AgPbBiSe3 (P21/m) / r²SCAN+rVV10 / average partial charge on silver by Bader partitioning 0.21 e / average partial charge on lead by Bader partitioning 0.99 e / average partial charge on bismuth by Bader partitioning 1.14 e / average partial charge on selenium by Bader partitioning -0.78 e
orthorhombic CaNi (Cmcm) / DFT-r2SCAN / average partial charge on calcium by Bader partitioning 1.27 e / average partial charge on nickel by Bader partitioning -1.27 e
tetragonal La₂Pt₄Al₃Si (P-4m2) / DFT-r2SCAN / average partial charge on lanthanum by Bader partitioning 1.63 e / average partial charge on platinum by Bader partitioning -2.32 e / average partial charge on aluminum by Bader partitioning 1.84 e / average partial charge on silicon by Bader partitioning 0.48 e
tetragonal Sr₂Zn₄Ga₃Si (P-4m2) / DFT-r2SCAN / average partial charge on strontium by Bader partitioning 1.36 e / average partial charge on zinc by Bader partitioning -0.22 e / average partial charge on gallium by Bader partitioning -0.43 e / average partial charge on silicon by Bader partitioning -0.57 e
Cu3CrS4 (P-43m) / DFT-r2SCAN / average partial charge on copper by Bader partitioning 0.57 e / average partial charge on chromium by Bader partitioning 1.24 e / average partial charge on sulfur by Bader partitioning -0.73 e
Zn2V2O7 (P-1) / DFT-r2SCAN / average partial charge on zinc by Bader partitioning 1.44 e / average partial charge on vanadium by Bader partitioning 2.31 e / average partial charge on oxygen by Bader partitioning -1.07 e
HfCo4Al8 (I4/mmm) / DFT-r2SCAN / average partial charge on hafnium by Bader partitioning 1.41 e / average partial charge on cobalt by Bader partitioning -2.88 e / average partial charge on aluminum by Bader partitioning 1.26 e
orthorhombic ZnAs (Pbca) / DFT-r2SCAN / average partial charge on zinc by Bader partitioning 0.56 e / average partial charge on arsenic by Bader partitioning -0.56 e
rhombohedral Ca₃La₅Se₈ (R-3m) / r²SCAN+rVV10 / average partial charge on calcium by Bader partitioning 1.45 e / average partial charge on lanthanum by Bader partitioning 1.57 e / average partial charge on selenium by Bader partitioning -1.52 e
NaSr3UO6 (R-3c) / r²SCAN+U / average partial charge on sodium by Bader partitioning 0.86 e / average partial charge on strontium by Bader partitioning 1.60 e / average partial charge on uranium by Bader partitioning 2.66 e / average partial charge on oxygen by Bader partitioning -1.38 e
hexagonal DyCuCd (P-62m) / DFT-r2SCAN / average partial charge on dysprosium by Bader partitioning 1.50 e / average partial charge on copper by Bader partitioning -0.95 e / average partial charge on cadmium by Bader partitioning -0.54 e
tetragonal Ba₂SrCu₃O₆ (P4/mmm) / r²SCAN+U / average partial charge on barium by Bader partitioning 1.55 e / average partial charge on strontium by Bader partitioning 1.59 e / average partial charge on copper by Bader partitioning 0.89 e / average partial charge on oxygen by Bader partitioning -1.23 e
Y3Co2Ge3 (Cmcm) / DFT-r2SCAN / average partial charge on yttrium by Bader partitioning 1.61 e / average partial charge on cobalt by Bader partitioning -0.57 e / average partial charge on germanium by Bader partitioning -1.23 e
rhombohedral AcAgSeS (R-3m) / r²SCAN+rVV10 / average partial charge on silver by Bader partitioning 0.30 e / average partial charge on actinium by Bader partitioning 2.04 e / average partial charge on selenium by Bader partitioning -1.01 e / average partial charge on sulfur by Bader partitioning -1.34 e
orthorhombic MnRh₃ (Cmmm) / DFT-r2SCAN / average partial charge on manganese by Bader partitioning 0.84 e / average partial charge on rhodium by Bader partitioning -0.28 e
monoclinic C₁₀H₁₁Cl₅N₂Re (P2₁/m) / r²SCAN+rVV10 / average partial charge on nitrogen by Bader partitioning -1.35 e / average partial charge on hydrogen by Bader partitioning 0.15 e / average partial charge on rhenium by Bader partitioning 1.88 e / average partial charge on carbon by Bader partitioning 0.20 e / average partial charge on chlorine by Bader partitioning -0.58 e
spinel MgIn₂O₄ / DFT-r2SCAN / average partial charge on magnesium by Bader partitioning 1.76 e / average partial charge on indium by Bader partitioning 1.92 e / average partial charge on oxygen by Bader partitioning -1.40 e
Zr5Zn3 (P4/mmm) / DFT-r2SCAN / average partial charge on zinc by Bader partitioning -1.16 e
monoclinic MgCrP₂O₇ (P2₁/c) / r²SCAN+U / average partial charge on magnesium by Bader partitioning 1.78 e / average partial charge on chromium by Bader partitioning 1.56 e / average partial charge on phosphorus by Bader partitioning 3.90 e / average partial charge on oxygen by Bader partitioning -1.59 e
orthorhombic NbMnSi (Pnma) / DFT-r2SCAN / average partial charge on niobium by Bader partitioning 1.02 e / average partial charge on manganese by Bader partitioning 0.09 e / average partial charge on silicon by Bader partitioning -1.10 e
beta-C₂H₂O₄ / r²SCAN+rVV10 / average partial charge on carbon by Bader partitioning 1.77 e / average partial charge on hydrogen by Bader partitioning 0.66 e / average partial charge on oxygen by Bader partitioning -1.22 e
monoclinic Mg₈Ni₂In (C2/m) / DFT-r2SCAN / average partial charge on magnesium by Bader partitioning 1.34 e / average partial charge on nickel by Bader partitioning -4.02 e / average partial charge on indium by Bader partitioning -2.65 e
Zr2ZnP (P21/m) / DFT-r2SCAN / average partial charge on zirconium by Bader partitioning 1.36 e / average partial charge on zinc by Bader partitioning -0.98 e / average partial charge on phosphorus by Bader partitioning -1.75 e
orthorhombic MoIr₂Ge₃ (Pmc2₁) / DFT-r2SCAN / average partial charge on molybdenum by Bader partitioning 0.59 e / average partial charge on iridium by Bader partitioning -0.69 e / average partial charge on germanium by Bader partitioning 0.26 e